{"formula": "CoNiB₂", "sg": "Pmc2₁", "case": "(010)-oriented surface, 7.8 Å thick", "xc": "PET-OMat-S (machine-learned potential)", "surface formation energy [J m⁻²]": 2.15}